DFT results

Within DFT (r2SCAN), substitutional Co (Co_{Si}) in diamond cubic silicon (Fd-3m) (defect charge of -1) (remark: rough, as its electronic state depends on the k-points; its structure depends on the supercell's size) is found to have a displacement of Co from the lattice site of 0.26 Å.

initially clean Cu(110) after adsorption of 2.8 N atoms per nm² (0.72 nm² surface cell) was studied in r2SCAN+rVV10, where its mean Bader charge before the modification (surface Cu bonded to 1 N of the added atoms) equals -0.01 e, its mean Bader charge after the modification (surface Cu bonded to 1 N of the added atoms) equals 0.20 e, its mean length of the intact back bonds to Cu before the modification (surface Cu bonded to 1 N of the added atoms) equals 2.509 Å and its mean length of the intact back bonds to Cu after the modification (surface Cu bonded to 1 N of the added atoms) equals 2.551 Å.

polar orthorhombic (Pca21) ZrO2 with Y on 3.12% of the cation sites and Ta on 3.12% of the cation sites (at zero stress, single quasirandom Zr30YTaO64 supercell without domain walls, tensor axes: 1 long axis, 3 along P (P = 0 in fluorite)) was studied in DFT (r2SCAN) (remark: not checked against measurements), where its elastic constant C11 equals 344 GPa, its elastic constant C22 equals 384 GPa, its elastic constant C33 equals 375 GPa, its elastic constant C23 equals 125 GPa, its elastic constant C13 equals 100 GPa and its elastic constant C12 equals 132 GPa.

a free-standing ZrO2 slab (parent phase: polar orthorhombic Pca21, orientation: (001), cation layers: 6) (polar axis c, in-plane lattice relaxed, with areas as cut, with 1 × (OH⁻ added on the positive face and H⁺ added on the negative face) per 27 Å² cell) was studied in HSE06 on r2SCAN+rVV10 geometries (remark: not checked against measurements; sensitive to the arrangement of H; the k-mesh can miss a band edge), where its ionisation energy (polarization's positive face) equals 7.20 eV, its ionisation energy (polarization's negative face) equals 7.14 eV, its electron affinity (polarization's positive face) equals 2.30 eV, its electron affinity (polarization's negative face) equals 2.25 eV and its calculated band gap (counting any surface states) equals 4.9 eV.